When InNi$_{3}$ (space group P6$_{3}$/mmc) is calculated with DFT-r2SCAN, the magnetic moment is 0.00 μB/atom. We ran diffusion Monte Carlo on cohesion (with LDA's fixed nodes, against r2SCAN) on Al$_{5}$C$_{3}$N (space group P6$_{3}$/mmc) and found that its change in cohesive energy on going from DFT to diffusion QMC is -0.02 eV atom⁻¹. We ran DFT-HSE06 on KPZn (space group P6$_{3}$/mmc) and found that its calculated band gap E$_{g}$ is 1.67 eV. We ran DFT-r2SCAN on a (11-20) slab of Ir$_{3}$Si$_{2}$ (space group P-3m1) and found that its surface energy per unit area is 2.33 J m-2. We ran DFT-r2SCAN on sodalite-type Al$_{6}$O$_{12}$Sr$_{4}$Te and found that its K$_{0}$ is 87 GPa. We ran DFT-r2SCAN on CeS$_{7}$Y$_{4}$ (space group Cm) (remark: the magnetic order is undecided) and found that its magnetic moment is 0.00 μB/atom. We ran DFT-r2SCAN on the (110) surface of Ti2Sn3 (space group Cmce) and found that its WF is 3.91 eV. When CsO$_{3}$Sb (space group R-3) is calculated with AFQMC on cohesion (with the RPA's size correction), the cohesive energy from auxiliary-field quantum Monte Carlo is 4.04 eV atom⁻¹ and the relative correlation contribution to the cohesive energy is 54 %. We ran DFT-HSE06 on SSeSi (space group C2/m) and found that its calculated band gap E$_{g}$ is 3.15 eV. We ran DFT-HSE06 on Ruddlesden-Popper O$_{4}$Sr$_{2}$Zr (space group I4/mmm) and found that its calculated band gap E$_{g}$ is 4.74 eV. We ran DFT-r2SCAN on a (102) slab of O$_{19}$Y$_{2}$Zr$_{8}$ (space group P-4m2) and found that its surface energy per unit area is 1.15 J m-2. When orthorhombic perovskite scandium chromite is calculated with r2SCAN+U, the magnetic moment is 0.00 μB/atom. When Ga$_{2}$GeSe (space group I-42d) is calculated with DFT-PBEsol, the magnetic moment is 0.00 μB/atom. We ran diffusion Monte Carlo on cohesion (with LDA's fixed nodes) on RbKSiO3 (space group C2/m) and found that its atomisation energy per atom calculated with diffusion QMC is 4.93 eV atom⁻¹. We ran DFT-r2SCAN on a (310) slab of Fe$_{4}$Si$_{7}$Ta$_{4}$ (space group I4/mmm) and found that its WF is 4.63 eV. When the (101) surface of LaCu (space group Pnma) is calculated with DFT-r2SCAN, the surface energy per unit area is 0.91 J m-2.